Simulation summary

r²SCAN predicts that the (211) surface of Co2NbGa (Fm-3m) has an electron work function of 3.95 eV.
r²SCAN+rVV10 gives the (001) surface of CdSn2As2 (I41/amd) an electron work function of 3.97 eV.
r²SCAN predicts that B2 Ir2 Sr1 (110) (Fddd, No. 70) has an electron work function of 4.09 eV.
r²SCAN gives Ga2 Np1 Ru1 (12$\bar{1}$) (P2$_{1}$/m, No. 11) an electron work function of 3.95 eV.